We ran MACE-MPA-0 (machine-learned potential) on W4S3Se3Te2 in P3m1 (remark: doubtful: it includes the strain energy of another functional's geometry) and found that its ΔH_f is -0.49 eV/atom.

We ran GGA-PBEsol on YDy3Ni4Sb4 in P-43m (at a pressure of 12 GPa) and found that its total magnetic moment per atom is 1.25 μ_B/atom.

When Rb2PbCdBr6 in P4/mmm (at 1.5 GPa) is calculated with GGA-PBE, the volume is 36.5 Å³/atom.

We ran GGA-PBE on InGa3PAs3 in Pmm2 (-1.5% [010] uniaxial strain) and found that its volume is 24.2 Å³/atom.

When PbHgS2 in R3m is calculated with r²SCAN, the theoretical E_g is 0.63 eV.

We ran GGA-PBE on Cd3STe2 in Cm (+2.4% (001) biaxial strain, out-of-plane dimension fixed) and found that its theoretical E_g is 0.20 eV.

When K2TaNbO6 in Fm-3m is calculated with GGA-PBE, the volume is 13.1 Å³/atom.

We ran PBE+U on ZnCdCu2F8 in Cmme (remark: doubtful) and found that its electron effective mass m* is 3.81 m₀.